Calculated properties

Task: estimate the HSE06 result for an O vacancy in amorphous In-Si oxide (In:Si = 5:1) (23 sampled sites that can trap electrons, Fermi level at the conduction band minimum) (remark: a learned potential made the glass; not checked against measurements).
Answer: site fraction with stable q = +2 87 % and site fraction with stable q = 0 13 %

Q: What does r2SCAN on HSE06 geometries give for yttrium at the hafnium position paired with lanthanum at the zirconium position in ordered Hf<sub>0.5</sub>Zr<sub>0.5</sub>O<sub>2</sub> in Pc (polar orthorhombic phase, Hf and Zr in alternate (001) planes, charge -1, spin 1/2, about C1 symmetry, nucleus: O with 1 Hf at 2.06 Å, 1 O at 2.08 Å, 1 Zr at 2.13 Å and 1 La at 2.33 Å, with the most spin) (remark: this charge is never the stable one)?
A: The ¹⁷O NQCC is -8.24 MHz and the site spin magnetisation (Voronoi-cell integration) is 0.491 electrons.

Task: estimate the r2SCAN+rVV10 result for the reaction O-Cu(hfac)* + N2H4 → O-Cu(NHNH2)* + Hhfac (co-reactant's ligand exchange; following O-H* + Cu(hfac)2 → O-Cu(hfac)* + Hhfac; the grafted Cu is bonded to one O of the surface) on α-cristobalite SiO2(101) with 4.9 single silanols per nm² (1.63 nm² cell).
Answer: Cu–N distance for the bond formed in the reaction, in the product 1.79 Å and H–O distance for the bond formed in the reaction, in the product 0.97 Å

Task: estimate the TASK on r2SCAN geometries result for α-Ga2O3 (R-3c) with Ti on 6.25% of the Ga sites (2.6×10²¹ cm⁻³) (periodic array of neutral dopants, at the undoped r2SCAN lattice, site symmetry 1, no spin-orbit coupling) (remark: not checked against measurements; another form is close in energy, and other methods may prefer it).
Answer: mean energy of the second-lowest minority-spin Ti d level in the conduction band relative to the VBM 7.55 eV, second-lowest minority-spin Ti d conduction-band level, bottom above the VBM 7.01 eV, upper edge of the second-lowest spin-minority Ti d level lying in the CB, above E<sub>VBM</sub> 8.40 eV, occupation of the second-lowest minority-spin Ti d level in the CB 0.0 % and fraction on Ti of the second-lowest minority-spin Ti d level in the conduction band 61 %

Q: What does ωB97M-V/C-PCM//B3LYP-D4 give for the aqueous cleavage of the Si-O bond of Si(CH3)2-O in the ring Si(CH3)2O(SiH2O) (a cluster model of a low-k organosilicate) by acid hydrolysis with H3O⁺ (3 extra explicit H2O, [etchant] = 1 M, associative pathway) (remark: this method missed its lab check; the change with temperature is unreliable; probably too high, as the hydronium must stay beside the bond)?
A: The per-bond log10 TST rate (rate in s⁻¹) for 1 M etchant at T = 80 °C is 3.7 and the per-bond log10 TST rate (rate in s⁻¹) for 1 M etchant at T = 160 °C is 3.7.

Q: What does ωB97M-V//r2SCAN+rVV10 give for the ligand transfer F* + Zn(C2H5)2 → C2H5* + ZnF(C2H5), which hands C2H5 to a top Li atom (originally bonded to 5 F) on (100) surface of LiF (cell area 1.18 nm²) (remark: not checked against measurements)?
A: The binding energy of the reactant on the surface before reaction (negative if bound) is -0.47 eV and the ΔE<sub>r</sub> from isolated reactants to desorbed products is 2.52 eV.

Task: estimate the binary-encounter-Bethe (BEB) theory on G0W0 levels//ωB97X-D3(BJ) result for gaseous SeCl(SMe) (name: chloro(methanethiolato)selenium) (remark: not checked against measurements).
Answer: Maxwellian electron-impact ionization rate coefficient at T<sub>e</sub> = 2 eV 5.7e-16 m³/s, Maxwellian electron-impact ionization rate coefficient at T<sub>e</sub> = 3 eV 4.2e-15 m³/s, Maxwellian electron-impact ionization rate coefficient at T<sub>e</sub> = 5 eV 2.5e-14 m³/s and Maxwellian electron-impact ionization rate coefficient at T<sub>e</sub> = 10 eV 1.2e-13 m³/s

Q: What does r2SCAN ΔSCF on HSE06 geometries give for an O atom (bonded to 2 Si at 1.61 to 1.63 Å with an angle of 160°; 3.5 Å from the defect's centre; 2.8 Å into the amorphous SiO2 from the interface) at a Si dangling bond (backed by two O and one Si) with added SH (charge 0; 2.1 Å into the amorphous SiO2 from the interface) in a stack of SiO<sub>2</sub> on (110)-oriented Si (remark: atoms' shifts narrowly missed their lab check; one small model of the interface)?
A: The O 1s core-level shift with respect to the mean binding energy in the interior of a-SiO<sub>2</sub> without the defect is -0.04 eV.

Q: What does r2SCAN give for an O atom (bonded to 2 Ga and 1 Zn; 3.45 Å from the defect) at an O vacancy with one H 3.4 Å away (charge +1; as H on metal; the missing O was bonded to 2 Ga and 1 Zn; the metals nearest to the vacant site are Ga at 1.7 Å, Ga at 2.0 Å, Zn at 2.1 Å, Ga at 3.3 Å and Zn at 3.4 Å) in amorphous GaZnO_x (Ga/Zn = 2/1) (remark: not checked against measurements; a learned potential made the glass; without the cell's charged background, about 0.2 eV higher per unit of positive charge; with the core hole its sign may differ)?
A: The ΔE<sub>B</sub>(O 1s, initial state) with respect to the pristine-film O average is -0.14 eV and the initial-state O 1s core-level shift (CLS) from the same atom's binding energy in the pristine structure is -0.25 eV.

Task: estimate the r2SCAN result for the copper interstitial paired with lanthanum at the hafnium position in baddeleyite-type hafnium oxide (total magnetic moment 0 μB for q = 0 and 1 μB for q = -1, metastable configuration at q = 0) (remark: one charge is never the lowest (negative U); from an extrapolated curve; such barriers missed their lab check, and real ones can be far lower).
Answer: classical electron capture barrier at charge 0 from the configuration coordinate diagram 0.14 eV and E<sub>b</sub> (Marcus), electron capture, q = 0 0.16 eV

Q: What does HSE06 give for germanium at the silicon position paired with boron at the silicon position in beta-silicon nitride in P6<sub>3</sub>/m (lowest-energy configuration for each charge state) (remark: the supercell may bias an open shell's anisotropy; not checked against measurements)?
A: The P<sub>min</sub> (q = 0), lowest principal value of the elastic dipole tensor P<sub>ij</sub> (P > 0 for expansion) is -9.0 eV, the P<sub>2</sub> (q = 0), elastic dipole tensor eigenvalue with P<sub>1</sub> ≤ P<sub>2</sub> ≤ P<sub>3</sub> (positive for expansion) is -3.2 eV and the largest eigenvalue of the defect force-dipole tensor at charge 0 (positive when the defect expands the lattice) is -1.4 eV.

Task: estimate the HSE06 (partly with r2SCAN force constants) + T-matrix result for interstitial Na in α-Al2O3 in R-3c (charge +1) (remark: not checked against measurements; the defect's scattering is probably a little low; a charged defect's resonance can depend on the cell's size).
Answer: lowest phonon resonance frequency (sharp or broad resonance) in the scattering phase shifts 7.6 THz